1. TaBiSr2O6 in Amm2, no. 38: SevenNet-0 (machine-learned potential) average volume per atom 17.5 Å3/atom
2. MoPI in P-6m2, no. 187: rev-vdW-DF2 DOS near EF (about ±0.2 eV) 0.834 states/eV per atom
3. GaInSc2O6 in P-3m1, no. 164, +3% [11-20] uniaxial strain, lateral dimensions fixed: PBEsol harmonic average of the effective mass of holes over crystal directions 0.591 mₑ
4. Fe2Mg3Ba4As6 in Cmcm, no. 63: PBE maximum site-projected spin moment 2.730 μ_B
5. TaLi5O5 in C2/m, no. 12: LDA min. optical phonon freq. at Γ (imag. as negative) 117.6 1/cm
6. FeV in Pm-3m, no. 221, -0.5% (001) biaxial strain: PET-OMat-S (machine-learned potential) strain-induced change in total energy 0.209 meV atom⁻¹, average in-plane stress (tensile positive) -0.680 GPa
7. CrZrN2 in P4/mmm, no. 123: PBEsol DOS near EF (about ±0.2 eV) 0.354 states/eV per atom, average vF 5.783 10⁵ m/s, electron spin polarization in an energy window around EF 16.94 %, maximum site-projected spin moment 2.674 μ_B
8. Ni2Co4Fe3Si3 in P-3m1, no. 164: PBEsol (remark: doubtful: it includes the strain energy of another functional's geometry) heat of formation -0.38 eV atom⁻¹